Task: estimate the DFT-PBEsol result for Hf2Si (space group I4/mcm) (on the lattice of Hf2Ge).
Answer: basal-plane resistivity due to electron-phonon scattering at room temperature 38.43 μΩ·cm, phonon-limited electrical resistivity ρ$_c$ at room temperature 15.54 μΩ·cm, λ$_{ep}$ 0.299 and mean free path of electrons at room temperature 8.184 nm